At the DFT-r2SCAN level, ruthenium monoaluminide (RuAl) (space group Pm-3m, No. 221) (in biaxial tension in (110), equal strains in the plane, free along its normal) (remark: run without spin, though a magnetic state lies lower at the highest stress) shows a distance between the Ru-Al neighbours that the load stretches most (at 0% biaxial strain) of 2.582 Å, a distance between the Ru-Al neighbours that the load stretches most (at 0.8% biaxial strain) of 2.602 Å, a distance between the Ru-Al neighbours that the load stretches most (at 2% biaxial strain) of 2.633 Å, a distance between the Ru-Al neighbours that the load stretches most (at 4% biaxial strain) of 2.685 Å and a distance between the Ru-Al neighbours that the load stretches most (at 6% biaxial strain) of 2.736 Å.